r2SCAN+SOC gives Ga-site Si (8-fold site) in rhombohedral Ga<sub>3</sub>Ni<sub>4</sub>Mg [R-3m, No. 166] (1 in 12) an electronic DOS in a window of about ±0.4 eV centered on the Fermi energy of 0.442 states/eV per atom.

DFT-r2SCAN predicts that Ag substituting for Ta (site 1 of 2) in 4Hc-TaSe2 [P63mc] (1 in 12) has an electronic DOS in a window of about ±0.4 eV centered on the Fermi energy of 0.627 states/eV per atom.

DFT-PBEsol predicts that neutral interstitial He in trigonal Sn<sub>2</sub>In<sub>3</sub>RhLa<sub>3</sub> [P31m, No. 157] (27-atom cell) has an electronic DOS in a window of about ±0.4 eV centered on the Fermi energy of 0.466 states/eV per atom.

DFT-r2SCAN gives a neutral vacancy on the Ga sublattice in hexagonal Ga<sub>2</sub>Rh<sub>3</sub>Ca [P6/mmm, No. 191] (36-atom cell) an electronic DOS in a window of about ±0.4 eV centered on the Fermi energy of 0.572 states/eV per atom.

DFT-PBEsol gives orthorhombic SnPtTe [Pca2<sub>1</sub>, No. 29] an electronic DOS in a window of about ±0.4 eV centered on the Fermi energy of 0.157 states/eV per atom, a Hill-averaged shear modulus G<sub>H</sub> of 56.13 GPa, a VRH-averaged elastic modulus E of 144.3 GPa, a ν (Hill average) of 0.286, a longitudinal acoustic velocity (polycrystalline average) of 4.180 km/s and a shear sound speed (polycrystalline) of 2.290 km/s.

DFT-PBEsol predicts that Ag-site Au (site 1 of 3) in orthorhombic In<sub>3</sub>Ag<sub>5</sub> [Cmmm, No. 65] (1 in 20) has an electronic DOS in a window of about ±0.4 eV centered on the Fermi energy of 0.310 states/eV per atom.

DFT-PBEsol gives orthorhombic NiCuFe<sub>2</sub>Nb<sub>6</sub> [Fmm2, No. 42] an electronic DOS in a window of about ±0.4 eV centered on the Fermi energy of 1.126 states/eV per atom and a formation energy referenced to the Fmmm phases of Nb<sub>3</sub>FeCu and Nb<sub>3</sub>FeNi of -0.608 meV/atom.

DFT-r2SCAN gives a neutral Nb vacancy (site 3 of 3) in Hf3TaNb3C7 [Cm] (42-atom cell) an electronic DOS in a window of about ±0.4 eV centered on the Fermi energy of 0.282 states/eV per atom.

HISS predicts that a neutral vacancy on the Ni sublattice (site 1 of 4) in monoclinic SnNi<sub>8</sub>Sc<sub>3</sub> [Cm, No. 8] (36-atom cell) has an electronic DOS in a window of about ±0.4 eV centered on the Fermi energy of 0.507 states/eV per atom.

M06-SX predicts that monoclinic SnTi<sub>2</sub>S<sub>4</sub>Te<sub>2</sub> [Cm, No. 8] has an electronic DOS in a window of about ±0.4 eV centered on the Fermi energy of 0.156 states/eV per atom.

DFT-r2SCAN gives CoAuIn3 [P3m1] (remark: doubtful: the average over energy may be far from the value at the Fermi level itself, and can even change the other way) an electronic DOS in a window of about ±0.4 eV centered on the Fermi energy of 0.378 states/eV per atom.

DFT-HSE06 gives tetragonal TaZr<sub>5</sub>Si<sub>4</sub> [P4/m, No. 83] an electronic DOS in a window of about ±0.4 eV centered on the Fermi energy of 0.499 states/eV per atom.

mBEEF gives L12 Pd<sub>3</sub>Fe [Pm-3m, No. 221] an electronic DOS in a window of about ±0.4 eV centered on the Fermi energy of 0.735 states/eV per atom, a spin polarization near the Fermi level of -50.47 % and a largest single-site spin moment (m<sub>max</sub>) of 3.513 μB. Experimentally, Pd3Fe (Pm-3m) has an ordered moment of 2.7 μB (Cu3Au type, for Fe).

DFT-r2SCAN gives tetragonal Sn<sub>6</sub>AgBa [P4/mmm, No. 123] an electronic DOS in a window of about ±0.4 eV centered on the Fermi energy of 0.391 states/eV per atom.

DFT-PBEsol predicts that RhCoZnGa [F-43m] has an electronic DOS in a window of about ±0.4 eV centered on the Fermi energy of 0.610 states/eV per atom.

optB86b-vdW gives rhombohedral Zn<sub>8</sub>RhMg<sub>3</sub> [R3m, No. 160] (remark: doubtful) an electronic DOS in a window of about ±0.4 eV centered on the Fermi energy of 0.232 states/eV per atom.

DFT (LDA) gives tetragonal CoFeTi<sub>2</sub>Sb<sub>2</sub> [P-4m2, No. 115] an electronic DOS in a window of about ±0.4 eV centered on the Fermi energy of 1.095 states/eV per atom, a spin polarization near the Fermi level of -20.71 % and a largest single-site spin moment (m<sub>max</sub>) of 0.610 μB.

DFT-PBEsol predicts that tetragonal AlCu<sub>2</sub>AuS<sub>4</sub> [I-42m, No. 121] has an electronic DOS in a window of about ±0.4 eV centered on the Fermi energy of 0.585 states/eV per atom.

DFT-HSE06 gives hexagonal Al<sub>3</sub>NiPt<sub>2</sub>Hf<sub>3</sub> [P-62m, No. 189] an electronic DOS in a window of about ±0.4 eV centered on the Fermi energy of 0.229 states/eV per atom, a Hill-averaged shear modulus G<sub>H</sub> of 92.72 GPa, a VRH-averaged elastic modulus E of 235.0 GPa, a stiffness matrix element C11 of 283.8 GPa, a stiffness matrix element C12 of 99.81 GPa and a stiffness matrix element C13 of 127.2 GPa.

DFT-r2SCAN gives neutral interstitial H in hexagonal Ti<sub>5</sub>P<sub>3</sub> [P6<sub>3</sub>/mcm, No. 193] (32-atom cell) an electronic DOS in a window of about ±0.4 eV centered on the Fermi energy of 0.790 states/eV per atom.

rev-vdW-DF2 gives a neutral vacancy on the N sublattice in rock salt ScN (32-atom cell) an electronic DOS in a window of about ±0.4 eV centered on the Fermi energy of 0.142 states/eV per atom.

SCAN gives Ag-site Au in tetragonal AgW<sub>4</sub> [I4/m, No. 87] (1 in 5) an electronic DOS in a window of about ±0.4 eV centered on the Fermi energy of 0.717 states/eV per atom.

OFR2 gives Au-site Ag in monoclinic Au<sub>4</sub>Y [C2/m, No. 12] (1 in 24) an electronic DOS in a window of about ±0.4 eV centered on the Fermi energy of 0.282 states/eV per atom.

DFT-HSE06 predicts that trigonal Cu<sub>2</sub>Ni<sub>2</sub>Co [P-3m1, No. 164] (remark: doubtful: the cells may be in different spin or electronic states, so their differences needn't come from the stated change) has an electronic DOS in a window of about ±0.4 eV centered on the Fermi energy of 0.437 states/eV per atom, a spin polarization near the Fermi level of -51.28 % and a largest single-site spin moment (m<sub>max</sub>) of 2.134 μB.